Simulation summary

When Mn₂₃B₆(111) in Fm3̄m, no. 225 is calculated with r2SCAN (remark: on the second side of (111), next to Mn), the energy of H2O's fragments side by side in r2SCAN is -2.06 eV.
When ReNbTa₂(110) in Fm3̄m, no. 225 is calculated with r2SCAN (remark: on (110), O next to Nb and Ta, H to Nb, Re and Ta), the energy of H2O's fragments side by side in r2SCAN is -2.99 eV.
We ran r2SCAN on RuNbB(201) in Pmma, no. 51 (remark: on (201), next to Nb) and found that its energy of H2O's fragments side by side in r2SCAN is -3.39 eV.
When Pd₄Fe(121) in I4/m, no. 87 is calculated with r2SCAN (remark: on (121), O next to Fe and Pd, H to Pd), the energy of H2O's fragments side by side in r2SCAN is -0.53 eV.